DFT results

Calculations on laffittite (AgHgAsS3) with DFT (PBEsol) yield a heat of formation of -0.15 eV per atom.

Calculations on ordered Hf0.4Zr0.2Ti0.4N (space group I4/mmm) with DFT (PBE) yield a heat of formation of -1.72 eV per atom.

Calculations on ZrB12 (zirconium dodecaboride) (space group Fm-3m) with PET-OMAD-S (machine-learned potential) yield a heat of formation of -0.23 eV per atom.

With PET-OMAD-S (machine-learned potential), we obtain for a two-dimensional crystal of PtTe (space group R-3m) (thickness 1 layer) (remark: doubtful: it includes the strain energy of another functional's geometry) a heat of formation of -0.19 eV per atom.

Calculations on ordered Ge0.5Si0.5O2 (space group Cmmm) with DFT-LDA (remark: doubtful: it includes the strain energy of another functional's geometry) yield a heat of formation of -2.52 eV per atom.

With PET-OMat-S+D3(BJ) (machine-learned potential), we obtain for GeHfSn4N8 (space group Pm) a heat of formation of -0.16 eV per atom.

With DFT (PBE), we obtain for TiCuAl4 (space group Amm2) a heat of formation of -0.27 eV per atom.

With MACE-MPA-0+D3(BJ) (machine-learned potential), we obtain for InGa3Sb4 (space group P-43m) a heat of formation of -0.09 eV per atom.

With PET-OMAD-S (machine-learned potential), we obtain for ordered Al0.25In0.75P0.25As0.75 (space group Pm) a heat of formation of -0.26 eV per atom.

Calculations on In3Ga3Al2P8 (space group C2) with DFT (PBE) yield a heat of formation of -0.39 eV per atom.

Calculations on ordered MgIn2Sb0.25As0.75 (space group Cm) with PET-OMat-S (machine-learned potential) yield a heat of formation of -0.11 eV per atom.

Calculations on PbHfNP (space group R3m) with PET-MAD-S 1.6 (machine-learned potential) (remark: doubtful: it includes the strain energy of another functional's geometry) yield a heat of formation of -0.72 eV per atom.

Calculations on Sr2AgO4 (space group I4/mmm) with DFT (PBE) yield a heat of formation of -1.61 eV per atom.

With MACE-MPA-0+D3(BJ) (machine-learned potential), we obtain for a two-dimensional crystal of ordered InTe0.5Se0.5 (space group P63mc) (thickness 1 layer) a heat of formation of -0.30 eV per atom.

With DFT (PBE), we obtain for FeO (iron(II) oxide) (space group P42/mmc) (remark: not the ground state) a heat of formation of -0.90 eV per atom. Measurements on FeO (Fm-3m) find a formation enthalpy of -63.7 kcal/mol (nominal FeO).

Calculations on ordered GaSe0.5S0.5 (space group P-6m2) with PET-OMat-S+D3(BJ) (machine-learned potential) yield a heat of formation of -0.63 eV per atom.

With PBEsol+D3(BJ), we obtain for ordered Al0.5Ga1.5O3 (space group R3) (remark: doubtful: it includes the strain energy of another functional's geometry) a heat of formation of -2.28 eV per atom.

With DFT-LDA, we obtain for ordered Hf0.25Ti0.75Si0.75Ge0.25 (space group Pm) (remark: doubtful: it includes the strain energy of another functional's geometry) a heat of formation of -0.81 eV per atom.

With PET-OMAD-S (machine-learned potential), we obtain for HfPtSi2 (space group Pmn21) a heat of formation of -0.71 eV per atom.

Calculations on a two-dimensional crystal of InGa5Se4S2 (space group Cm) (thickness 1 layer) with DFT-LDA (remark: doubtful: it includes the strain energy of another functional's geometry) yield a heat of formation of -0.57 eV per atom.

With SevenNet-l3i5 (machine-learned potential), we obtain for TaW2CN2 (space group Cm) a heat of formation of -0.46 eV per atom.

With PET-OMAD-S (machine-learned potential), we obtain for ordered CdSe0.5Te0.5 (space group P3m1) a heat of formation of -0.45 eV per atom.

With SevenNet-0 (machine-learned potential), we obtain for ordered Cs0.5K1.5PO3F (space group Pmn21) a heat of formation of -2.43 eV per atom.

Calculations on Ta2Co (space group I4/mcm) with DFT (PBE) yield a heat of formation of -0.25 eV per atom.

With DFT (PBE), we obtain for BaAl2TiO6 (space group R-3) a heat of formation of -3.00 eV per atom.

With DFT (PBE), we obtain for TiWSi4 (space group F222) (remark: doubtful: it includes the strain energy of another functional's geometry) a heat of formation of -0.41 eV per atom.

With PBE+D3, we obtain for Al6As5P (space group Cm) (remark: doubtful: it includes the strain energy of another functional's geometry) a heat of formation of -0.50 eV per atom.

With DFT-LDA, we obtain for andalusite (Al2SiO5) (remark: doubtful: it includes the strain energy of another functional's geometry) a heat of formation of -3.26 eV per atom. Experiment gives it a formation enthalpy of -2589.9 kJ/mol (andalusite, 298.15 K).

Calculations on SnSi2 (space group Imm2) with r2SCAN meta-GGA (remark: doubtful: it includes the strain energy of another functional's geometry) yield a heat of formation of 0.14 eV per atom.

With DFT (PBEsol), we obtain for Ti2CN (space group R-3m) a heat of formation of -1.47 eV per atom.

With LAK, we obtain for ordered YSc1.5In0.5N3 (space group Cm) (remark: doubtful: it includes the strain energy of another functional's geometry) a heat of formation of -1.60 eV per atom.

Calculations on ZrVTe8 (space group P422) with DFT (PBE) yield a heat of formation of -0.37 eV per atom.